Calculated properties

According to optB86b-vdW, gallium replacing silicon (Ga_Si) (next to 3 C and 1 Si) in Ge2SiC (space group #160) (doped with 25% gallium) has a DOS within ~0.4 eV of E_F of 0.165 states/eV per atom.

At the HISS level, the (101) surface of CaNi2Cu4 (space group I4/mmm) (3.8 Å film) (remark: doubtful: it includes the strain energy of another functional's geometry) shows a surface energy σ of 1.48 J m-2.

At the HSE06+D3(BJ) level, niobium replacing tin (Nb_Sn) in SnTi2ZrS8 (space group #10) (1 of 4 replaced) (remark: doubtful: it includes the strain energy of another functional's geometry) shows a ΔE_sub of -1.81 eV.

According to WC, arsenic replacing silicon (As_Si) (site 2 of 2) in ordered TiPtGe0.25Si0.75 (space group #121) (1 of 6 replaced) has a calculated largest energy gap near the Fermi level of 0.901 eV and a calculated energy separation between the highest filled and lowest empty states of 0.000 eV.

According to DFT-r2SCAN, Bi substituting for Te (next to 1 Be and 3 Hg) in BeHg3Te4 (space group Amm2) (1 in 16) has a ΔE_sub of 1.34 eV.

At the DFT-HSE06 level, neutral antisite gold on the aluminum sublattice (Au_Al) (site 2 of 3) in Al4Au3MgSr2 (space group #115) (30 atoms/cell) shows a DOS within ~0.4 eV of E_F of 0.419 states/eV per atom.

At the r2SCAN+rVV10 level, K6Fe2O5 (space group Cm) shows a largest local magnetic moment (spin contribution) of 3.292 μ_B.

At the DFT-HSE06 level, the (010) surface of Pb2CaTe3 (space group #71) (t_film = 6.4 Å) shows an E_vac − E_CBM of 2.89 eV.

At the DFT-HSE06 level, the (110) surface of Ag3Cu2 (space group I4/mmm) (5.9 Å film) shows a calculated electronic band gap of 0.00 eV.

At the PET-OMAD-S (machine-learned potential) level, a neutral Au-on-Pt antisite in PtAu7 (space group Fm-3m) (32-atom cell, Au-rich) shows a ΔE_f of 0.03 eV.

According to DFT-PBEsol, neutral antisite silver on the bismuth sublattice (Ag_Bi) in Bi2Ag9Y (space group #2) (36 atoms/cell) has a DOS within ~0.4 eV of E_F of 0.421 states/eV per atom.

At the r2SCAN+rVV10 level, the (100) surface of Fe3C-type Pt3Si (t_film = 8.3 Å) shows a DOS within ~0.2 eV of E_F of 0.514 states/eV per atom.